First-principles data

Q: What does r²SCAN+rVV10 with HSE06 band edges give for tetragonal SnO₂(101) deposited on hexagonal CuAlO₂(11-20)?
A: The valence band offset of SnO₂ with respect to CuAlO₂ is -1.85 eV and the conduction band offset of SnO₂ with respect to CuAlO₂ is -2.50 eV.

Task: estimate the r²SCAN+rVV10 with HSE06 band edges result for hexagonal LiO(0001) deposited on cuprite Cu₂O(111).
Answer: valence band offset of LiO with respect to Cu₂O -0.179 eV and conduction band offset of LiO with respect to Cu₂O 2.23 eV

Task: estimate the r²SCAN+rVV10 with HSE06 band edges result for trigonal SrZn₂P₂(0001) deposited on rhombohedral KPrS₂(0001) (remark: 4f levels left out).
Answer: valence band offset of SrZn₂P₂ with respect to KPrS₂ -0.379 eV and conduction band offset of SrZn₂P₂ with respect to KPrS₂ -2.01 eV

Q: What does r²SCAN+rVV10 with HSE06 band edges give for cubic LaAlO₃(110) deposited on cubic GaP(110)?
A: The valence band offset of LaAlO₃ with respect to GaP is -3.41 eV and the conduction band offset of LaAlO₃ with respect to GaP is -0.751 eV.

Task: estimate the r²SCAN+rVV10 with HSE06 band edges result for tetragonal InGaAs₂(100) [zincblende (110)] deposited on mullite-type Bi₂Al₄O₉(100), coincidence cell 2.
Answer: valence band offset of InGaAs₂ with respect to Bi₂Al₄O₉ 2.47 eV and conduction band offset of InGaAs₂ with respect to Bi₂Al₄O₉ -0.831 eV

Q: What does r²SCAN+rVV10 with HSE06 band edges give for palmierite-type Sr₃V₂O₈(01-12) deposited on cubic SrO(100)?
A: The valence band offset of Sr₃V₂O₈ with respect to SrO is -2.00 eV and the conduction band offset of Sr₃V₂O₈ with respect to SrO is -1.54 eV.

Q: What does r²SCAN+rVV10 with HSE06 band edges give for rocksaline MgMoN₂(10-10) deposited on hexagonal AlN(10-10)?
A: The valence band offset of MgMoN₂ with respect to AlN is 3.33 eV and the conduction band offset of MgMoN₂ with respect to AlN is -1.03 eV.

Q: What does r²SCAN+rVV10 with HSE06 band edges give for X₁-La₂SiO₅(10-1) deposited on cubic BaSnO₃(110)?
A: The valence band offset of La₂SiO₅ with respect to BaSnO₃ is 0.316 eV and the conduction band offset of La₂SiO₅ with respect to BaSnO₃ is 3.97 eV.

Q: What does r²SCAN+rVV10 with HSE06 band edges give for fluorite ThO₂(110) deposited on rhombohedral AlF₃(10-14)?
A: The valence band offset of ThO₂ with respect to AlF₃ is 5.17 eV and the conduction band offset of ThO₂ with respect to AlF₃ is 0.457 eV.

Task: estimate the r²SCAN+rVV10 with HSE06 band edges result for orthorhombic CsCuO(010) deposited on hexagonal MoSe₂(0001), coincidence cell 2.
Answer: valence band offset of CsCuO with respect to MoSe₂ 0.712 eV and conduction band offset of CsCuO with respect to MoSe₂ 1.50 eV

Task: estimate the r²SCAN+rVV10 with HSE06 band edges result for tetragonal CuInS₂(101) deposited on trigonal CaMg₂As₂(10-11).
Answer: valence band offset of CuInS₂ with respect to CaMg₂As₂ -0.799 eV and conduction band offset of CuInS₂ with respect to CaMg₂As₂ -1.45 eV

Q: What does r²SCAN+rVV10 with HSE06 band edges give for cubic BaZrO₃(100) deposited on cubic LaP(100)?
A: The valence band offset of BaZrO₃ with respect to LaP is -3.46 eV and the conduction band offset of BaZrO₃ with respect to LaP is 1.15 eV.

Task: estimate the r²SCAN+rVV10 with HSE06 band edges result for cubic ScPdSb(110) deposited on cubic SrTiO₃(110).
Answer: valence band offset of ScPdSb with respect to SrTiO₃ 3.44 eV and conduction band offset of ScPdSb with respect to SrTiO₃ 0.501 eV

Q: What does r²SCAN+rVV10 with HSE06 band edges give for tetragonal CaO₂(001) deposited on hexagonal BN(0001)?
A: The valence band offset of CaO₂ with respect to BN is 0.127 eV and the conduction band offset of CaO₂ with respect to BN is -0.280 eV.

Task: estimate the r²SCAN+rVV10 with HSE06 band edges result for Cmc21 Ca3Ti2O7(100) on Fm-3m CaO(100).
Answer: valence band offset of Ca₃Ti₂O₇ with respect to CaO -0.0316 eV and conduction band offset of Ca₃Ti₂O₇ with respect to CaO -1.31 eV

Task: estimate the r²SCAN+rVV10 with HSE06 band edges result for orthorhombic Ca₂Ge(001) deposited on tetragonal HfO₂(001).
Answer: valence band offset of Ca₂Ge with respect to HfO₂ 5.21 eV and conduction band offset of Ca₂Ge with respect to HfO₂ -0.395 eV

Q: What does r²SCAN+rVV10 with HSE06 band edges give for P-31m InSiTe3(0001) on Fd-3m Ge(111)?
A: The valence band offset of InSiTe₃ with respect to Ge is -0.695 eV and the conduction band offset of InSiTe₃ with respect to Ge is -0.493 eV.

Task: estimate the r²SCAN+rVV10 with HSE06 band edges result for orthorhombic ZnSiN₂(100) deposited on orthorhombic Ca₂SiO₄(110).
Answer: valence band offset of ZnSiN₂ with respect to Ca₂SiO₄ 1.47 eV and conduction band offset of ZnSiN₂ with respect to Ca₂SiO₄ 0.420 eV

Task: estimate the r²SCAN+rVV10 with HSE06 band edges result for wurtz-stannite AgCd₂GaS₄(010) deposited on cubic Ge(111).
Answer: valence band offset of AgCd₂GaS₄ with respect to Ge -1.73 eV and conduction band offset of AgCd₂GaS₄ with respect to Ge -0.176 eV

Q: What does r²SCAN+rVV10 with HSE06 band edges give for orthorhombic YBO₃(100) deposited on cubic PbSe(100)?
A: The valence band offset of YBO₃ with respect to PbSe is -3.11 eV and the conduction band offset of YBO₃ with respect to PbSe is 3.69 eV.

Task: estimate the r²SCAN+rVV10 with HSE06 band edges result for P-3m1 MgI2(01-11) on Pnma CsPbBr3(010).
Answer: valence band offset of MgI₂ with respect to CsPbBr₃ -0.306 eV and conduction band offset of MgI₂ with respect to CsPbBr₃ 2.17 eV

Q: What does r²SCAN+rVV10 with HSE06 band edges give for tetragonal InGaP₂(001) [zincblende (100)] deposited on orthorhombic Sr₂Si(001)?
A: The valence band offset of InGaP₂ with respect to Sr₂Si is -0.416 eV and the conduction band offset of InGaP₂ with respect to Sr₂Si is 0.573 eV.

Q: What does r²SCAN+rVV10 with HSE06 band edges give for F-43m GaN(110) on Pa-3 SrN2O6(110)?
A: The valence band offset of GaN with respect to SrN₂O₆ is 2.96 eV and the conduction band offset of GaN with respect to SrN₂O₆ is 0.180 eV.

Q: What does r²SCAN+rVV10 with HSE06 band edges give for F-43m BeTe(111)B on I222 Ag2BaSnSe4(010)?
A: The valence band offset of BeTe with respect to Ag₂BaSnSe₄ is -0.112 eV and the conduction band offset of BeTe with respect to Ag₂BaSnSe₄ is 1.40 eV.